Calculated properties

[PET-OMat-S+D3(BJ) (machine-learned potential)] CuAgZn4Al2Se8 (Cm): average volume per atom = 22.8 Å³ per atom
[r2SCAN meta-GGA] Pt5Cu3 (R-3m, no. 166): D(E) averaged from about 0.4 eV below to about 0.4 eV above EF = 0.686 states/eV per atom
[DFT (PBEsol)] W2Mo5 (I4/mmm, no. 139): average volume per atom = 15.4 Å³ per atom
[MS-B86bl] Mg2HfO4 (I41/amd, no. 141), Mg_Hf^{0} center, 28-atom host supercell, chemical potentials taken from the elemental phases: formation energy E_f = 7.53 eV
[DFT (PBEsol)] Y3Rh2AgIn3 (P31m): D(E) averaged from about 0.4 eV below to about 0.4 eV above EF = 0.614 states/eV per atom
[r2SCAN meta-GGA] Na2CdBr4 (Cmmm, no. 65), Cd_Na^{0} center, 28-atom host supercell: mean outward relaxation of the nearest neighbours around the defect = 0.073 Å, greatest distance moved by any host atom = 0.084 Å
[r2SCAN+D3(BJ)] Y2OI2 (C2/m, no. 12): crystal density = 5.115 g/cc, ⟨dNN⟩ = 2.574 Å, lattice constant a = 21.33 Å, b = 3.989 Å, c-axis lattice parameter = 6.870 Å, ∠(a, c) of the conventional cell = 95.97 deg
[HSE06 hybrid DFT] rock-salt gallium mononitride, Al_Ga center, 12.5% Al-doped: lattice constant a = 4.189 Å, average nearest-neighbor distance at the 6-coordinate dopant site = 2.067 Å, relative change in mean atomic volume = -1.445 %
[DFT (PBEsol)] RuGeSi (P4/nmm, no. 129), (001)-oriented surface, 5.4-Å-thick slab: theoretical energy band gap = 0.00 eV
[DFT-LDA] TiOsRuSi (F-43m): polycrystalline shear modulus in the Voigt-Reuss-Hill approximation = 146.7 GPa, Young's modulus (Voigt–Reuss–Hill average) = 377.6 GPa, c11 = 526.1 GPa, c12 = 179.9 GPa, c44 = 131.3 GPa
[SevenNet-l3i5 (machine-learned potential)] Hf2Zr3C5 (C2/m), N substituting for C (next to 4 Hf and 2 Zr), 1 in 15: substitution energy E_sub = -2.01 eV
[HSE06 hybrid DFT] CoCuAl2 (Fm-3m), (110) surface, 10.2 Å film (remark: doubtful: it includes the strain energy of another functional's geometry): surface energy γ = 1.56 J/m^2
[r2SCAN meta-GGA] TaNi7 (P-6m2), neutral Ni vacancy (site 2 of 3), 24-atom cell, Ta-rich: formation energy E_f = 1.41 eV
[HSE06 hybrid DFT] SrHN (Cmcm, no. 63), (100)-oriented surface, 12.9-Å-thick slab: theoretical energy band gap = 1.69 eV
[HISS] Ba3Al2Sn2, (100)-cut slab, thickness: approx. 11 Å: D(E) averaged from about 0.2 eV below to about 0.2 eV above EF = 0.662 states/eV per atom
[r2SCAN+rVV10] MgCoO3 (R-3), (10-11) surface, 8.1 Å film (remark: doubtful: it includes the strain energy of another functional's geometry): surface energy γ = 1.86 J/m^2